First-principles data

Task: estimate the r2SCAN+rVV10 result for an O atom (in C2H4O; bonded to C, and to Si of the surface; accepting an H bond from O) of reacted MeCHO (turned into C3H7O (with CH3 from the slab, on Si)) on (101)-oriented α-cristobalite SiO2 with surface concentrations of 2.4 × 10¹⁴ OSi(CH3)3/cm² and 2.4 × 10¹⁴ OH/cm² (adsorption density 0.61 nm⁻²) (remark: one of several forms of this termination; other products may be lower).
Answer: internuclear distance of the oxygen-carbon bond 1.44 Å, distance from adsorbate O to the bonded surface Si atom 1.66 Å, hydrogen-bond distance to the H of the donor O–H group 2.03 Å and height z (z = 0 at the top heavy atom of the adsorbate-free surface) -1.1 Å

Task: estimate the ωB97X-D3(BJ) result for gaseous SiCl2(OtBu)⁺ (singlet, cation of: (tert-butoxo)dichlorosilicon).
Answer: zero-point vibrational energy (ZPVE) 3.579 eV

Task: estimate the r2SCAN-D4//ωB97X-D3(BJ) result for the gas-phase dissociation W(CO)4(PH3) → W(CO)3(PH3) + CO (remark: not checked against measurements).
Answer: bond dissociation energy at 0 K 2.14 eV

Q: What does ωB97M-V//ωB97X-D3(BJ) give for the gas-phase protolysis Cu(Me-amd) + N2H4 → Cu(NH2NH) + HMe-amd (HMe-amd: N,N'-dimethylacetamidine, Me-amd: N,N'-dimethylacetamidinate) (remark: this method missed its lab check on transition metals' reaction enthalpies)?
A: The enthalpy change of the reaction at 298 K is 70.1 kJ mol⁻¹, the Gibbs free energy of reaction at 100 °C and 1 bar is 63.1 kJ mol⁻¹, the Gibbs free energy of reaction at 200 °C and 1 bar is 60.7 kJ mol⁻¹, the Gibbs free energy of reaction at 300 °C and 1 bar is 58.2 kJ mol⁻¹ and the Gibbs free energy of reaction at 400 °C and 1 bar is 55.7 kJ mol⁻¹.